Relaxed structures from a DFT study of the reaction Co* + NbCl5(g) → [1 Nb in Co's place, with 3 Cl adsorbed]* + CoCl2(g) at a top Co atom (originally bonded to 5 O) on bare CoO(100)

They can include metastable forms and reference structures, such as a clean host or a free molecule. Learned potentials proposed many of the starting structures, and made any amorphous part.

A slab (Cl3Co63NbO64, net moment 3 μB), relaxed in r2SCAN+rVV10 with the first 32 atoms held:
131
Lattice="11.9444 0 0 2.9861 11.9028 0 0 0 25" pbc="T T F"
Co 1.493 1.45 6.023
Co 4.479 1.45 6.024
Co 7.465 1.45 6.023
Co 10.451 1.45 6.024
O 2.986 2.96 6
O 5.972 2.96 6
O 8.958 2.96 6
O 11.944 2.96 6
Co 1.493 4.425 6.023
Co 4.479 4.425 6.024
Co 7.465 4.425 6.024
Co 10.452 4.425 6.024
O 2.986 5.935 6
O 5.972 5.935 6
O 8.958 5.935 6
O 11.944 5.935 6
Co 4.479 7.401 6.023
Co 7.465 7.401 6.024
Co 10.451 7.401 6.024
Co 13.438 7.401 6.024
O 2.986 8.911 6
O 5.972 8.911 6
O 8.958 8.911 6
O 11.944 8.911 6
Co 4.479 10.377 6.023
Co 7.465 10.377 6.024
Co 10.451 10.377 6.023
Co 13.438 10.377 6.024
O 2.986 11.887 6
O 5.972 11.887 6
O 8.958 11.887 6
O 11.944 11.887 6
Co 2.99 0.029 8.093
Co 5.974 0.012 8.101
Co 8.965 0.015 8.106
Co 11.934 0.031 8.094
O 1.485 1.525 8.115
O 4.489 1.52 8.101
O 7.461 1.498 8.113
O 10.443 1.525 8.112
Co 2.986 2.992 8.095
Co 5.978 2.993 8.091
Co 8.952 2.993 8.092
Co 11.94 2.996 8.117
O 1.487 4.5 8.108
O 4.474 4.505 8.105
O 7.465 4.484 8.105
O 10.469 4.499 8.114
Co 2.978 5.982 8.097
Co 5.981 5.975 8.09
Co 8.952 5.982 8.093
Co 11.946 5.988 8.119
O 4.468 7.474 8.119
O 7.452 7.479 8.11
O 10.458 7.465 8.136
O 13.444 7.466 8.126
Co 8.965 8.945 8.107
Co 11.955 8.945 8.112
Co 2.973 8.957 8.122
Co 5.976 8.959 8.113
O 4.476 10.432 8.118
O 7.467 10.434 8.126
O 10.46 10.43 8.123
O 13.445 10.432 8.128
O 5.976 0.021 10.21
O 3.014 0.065 10.168
O 11.907 0.066 10.174
Co 1.473 1.525 10.231
Co 4.492 1.508 10.209
Co 7.464 1.49 10.223
Co 10.44 1.529 10.227
O 3.004 3.007 10.188
O 5.965 3.001 10.201
O 8.925 2.972 10.177
Co 1.476 4.488 10.174
Co 4.47 4.494 10.176
Co 7.465 4.483 10.212
Co 10.424 4.491 10.171
O 5.976 5.961 10.182
O 8.912 6.002 10.174
Co 4.487 7.499 10.167
Co 7.458 7.496 10.225
O 8.979 8.943 10.218
O 11.989 8.923 10.235
Co 7.455 10.439 10.244
Co 10.461 10.428 10.226
Co 4.477 10.462 10.178
O 11.944 11.898 10.213
O 11.94 3.021 10.28
O 2.975 5.997 10.294
O 11.976 5.994 10.288
Co 10.477 7.436 10.26
Co 13.465 7.464 10.28
O 2.981 8.945 10.314
O 5.972 8.954 10.287
Co 13.465 10.436 10.262
O 10.249 4.523 12.133
O 4.467 10.668 12.131
O 4.422 4.515 12.246
O 1.684 4.61 12.198
O 4.468 7.243 12.19
Co 8.958 0.046 12.317
Co 2.979 0.084 12.304
Co 5.966 0.053 12.325
Co 11.918 0.096 12.3
O 4.477 1.54 12.349
O 7.452 1.513 12.344
O 10.406 1.515 12.331
O 1.47 1.598 12.33
Co 2.965 2.947 12.294
Co 5.964 2.985 12.272
Co 8.912 3.014 12.325
O 7.407 4.477 12.331
Co 6.098 5.992 12.251
Co 8.92 6.026 12.287
O 10.515 7.471 12.344
Co 8.977 8.993 12.309
Co 11.931 8.995 12.301
O 7.483 10.485 12.322
O 10.449 10.454 12.318
O 7.492 7.512 12.351
O 13.435 10.428 12.359
Co 11.854 3.002 12.466
Co 11.814 5.826 12.529
O 13.609 7.412 12.469
Co 6.008 9.048 12.491
Co 3.109 9.099 12.524
Nb 3.008 6.001 12.578
Cl 11.85 4.304 14.447
Cl 4.643 9.058 14.432
Cl 3.195 5.781 14.861
